Computed values

compound	symmetry	method	lowest optical vibration at Γ [cm⁻¹]	highest vibration at Γ, with the longitudinal shift [cm⁻¹]	mean frequency of the polar vibrations [cm⁻¹]
OsSbTe	P2₁/c, monoclinic	r²SCAN+rVV10	85	254	169